Compound; Case; Functional; Remark; lg(r_net / s⁻¹) per site, competing pathways excluded, T = 150 °C; lg(r_net / s⁻¹) per site, competing pathways excluded, T = 250 °C; lg(r_net / s⁻¹) per site, competing pathways excluded, T = 350 °C
hydroxylated monoclinic ZrO2(-111), with 4.5 bridging OH per nm²; "reaction O-H* + Ru(tmm)(CO)3 → O-Ru(CO)3(tmm·H)* (Ru(tmm)(CO)3 = tricarbonyl(trimethylenemethane)ruthenium) at a full inhibitor layer of trimethoxy(propyl)silane (bound by Si(nPr)(OMe)3 + H* → SiC5H13O2* + CH4O; 2.3 per nm²), less one molecule per cell,, 1.33 nm² cell, gas at 10 Pa"; transition-state theory on ωB97M-V//r2SCAN+rVV10; "not checked against measurements; from a constrained structure, not a true saddle; the product can fall back, so it assumes a further step that takes 1 s; the true top may be higher; with estimated vibrations"; -10.8; -10.4; -10.8